1. gaseous CF2C(OH)CHC(CF3)OH, 10 Pa in 100 Pa of N2: unimolecular rate theory on CCSD(T)//PBE0-D3(BJ) (remark: the same calculation in ωB97M-V missed its lab check on main-group rates; faster routes may be missing) common logarithm of the total one-step unimolecular decomposition rate constant, in s⁻¹, at 100 °C -13.6, common logarithm of the total one-step unimolecular decomposition rate constant, in s⁻¹, at 200 °C -7.9, common logarithm of the total one-step unimolecular decomposition rate constant, in s⁻¹, at 300 °C -4.1, common logarithm of the total one-step unimolecular decomposition rate constant, in s⁻¹, at 400 °C -1.5, onset temperature of one-step unimolecular decomposition, criterion k_tot = 0.01 s⁻¹ 380 °C